| compound | symmetry | system | method | relative coherence contribution to the lattice thermal conductivity at room temperature (BTE, HSE06, mass of one element modified) [%] | Γ_4ph/Γ_total of heat-carrying modes (300 K, BTE, HSE06, modified mass for one element) [%] | κ_L-weighted median phonon MFP at room temperature (HSE06 BTE, one element's atomic mass modified) [nm] | a-axis lattice thermal conductivity at room temperature (BTE, HSE06, atomic mass of one element modified) [W/m·K] | BTE-calculated LTC along the b axis at room temperature using the HSE06 hybrid functional with one element assigned a different mass [W/m·K] | HSE06 phonon thermal conductivity in the c direction at room temperature from the Boltzmann transport equation with the mass of one atomic species changed [W/m·K] |
|---|---|---|---|---|---|---|---|---|---|
| SrMg2Ga2N4 | P4/m | temperature: 300, mass of: Mg, mass: 70.0 | Boltzmann equation in the hybrid HSE06, with Mg's mass set to 70 | 4.28 | 7.0 | 20.9 | 5.00 | 5.00 | 10.73 |
| ZnBeSe2 | I-42d, no. 122 | temperature: 300, grain: 20, mass of: Be, mass: 65.4 | Boltzmann equation in the hybrid HSE06, with Be's mass set to 65.4 | 1.29 | 9.4 | 130.9 | 18.61 | 18.61 | 17.82 |
| CaHgO2 | R-3m, no. 166 | temperature: 300, mass of: Ca, mass: 175.0 | Boltzmann equation in the hybrid HSE06, with Ca's mass set to 175 | 0.68 | 9.1 | 77.5 | 10.77 | 10.77 | 22.62 |
| gittinsite (CaZrSi2O7) | - | temperature: 300, mass of: Ca, mass: 10.0 | Boltzmann equation in the hybrid HSE06, with Ca's mass set to 10 | 12.54 | 17.1 | 14.4 | 3.62 | 3.07 | 4.85 |
| chalcopyrite ZnSiAs2 | I-42d | temperature: 300, mass of: Si, mass: 65.4 | Boltzmann equation in the hybrid HSE06, with Si's mass set to 65.4 | 0.91 | 8.2 | 267.3 | 20.36 | 20.36 | 21.66 |
| orthorhombic ZnGeN2 | Pna21, no. 33 | temperature: 300, mass of: Ge, mass: 28.1 | Boltzmann equation in the hybrid HSE06, with Ge's mass set to 28.1 | 0.35 | 3.4 | 733.9 | 50.00 | 50.44 | 56.14 |
| Sr2ZnS3 | Pnma | temperature: 300, mass of: Sr, mass: 137.3 | Boltzmann equation in the hybrid HSE06, with Sr's mass set to 137.3 | 10.15 | 8.7 | 21.8 | 1.29 | 2.37 | 1.15 |
| ordered Hg0.5Zn0.5O | R-3m, no. 166 | temperature: 300, mass of: Hg, mass: 107.9 | Boltzmann equation in the hybrid HSE06, with Hg's mass set to 107.9 | 3.70 | 8.8 | 17.4 | 5.37 | 5.37 | 10.83 |
| Lu2S3 | R-3c | temperature: 300, mass of: Lu, mass: 90.0 | Boltzmann equation in the hybrid HSE06, with Lu's mass set to 90 | 2.65 | 5.3 | 66.8 | 6.33 | 6.33 | 7.85 |
| CuPt-ordered GaAlAs2 | R3m | temperature: 300, mass of: Al, mass: 37.4 | Boltzmann equation in the hybrid HSE06, with Al's mass set to 37.4 | 0.15 | 9.1 | 242.3 | 45.31 | 45.31 | 38.81 |
| In2AlP3 | I-4m2 | temperature: 300, mass of: Al, mass: 69.7 | Boltzmann equation in the hybrid HSE06, with Al's mass set to 69.7 | 0.07 | 21.2 | 505.8 | 52.38 | 52.38 | 34.96 |
| Rb2TiSi3O9 | P63/m, no. 176 | temperature: 300, mass of: Ti, mass: 178.5 | Boltzmann equation in the hybrid HSE06, with Ti's mass set to 178.5 | 15.98 | 12.3 | 31.8 | 2.15 | 2.15 | 2.92 |
| Zn4OS3 | P-43m, no. 215 | temperature: 300, mass of: O, mass: 32.1 | Boltzmann equation in the hybrid HSE06, with O's mass set to 32.1 | 2.12 | 13.1 | 251.5 | 16.52 | 16.52 | 16.52 |
| Ag2ZnGeTe4 | I-4, no. 82 | temperature: 300, mass of: Ge, mass: 118.7 | Boltzmann equation in the hybrid HSE06, with Ge's mass set to 118.7 | 4.85 | 21.5 | 87.0 | 1.63 | 1.63 | 1.62 |
| ZnSnNb2O8 | C2/c, no. 15 | temperature: 300, grain: 20, mass of: Sn, mass: 47.9 | Boltzmann equation in the hybrid HSE06, with Sn's mass set to 47.9 | 15.15 | 11.5 | 24.5 | 4.28 | 3.22 | 5.72 |
| zinc-blende CdS | F-43m | temperature: 300, mass of: S, mass: 12.0 | Boltzmann equation in the hybrid HSE06, with S's mass set to 12 | 1.00 | 24.0 | 360.6 | 19.35 | 19.35 | 19.35 |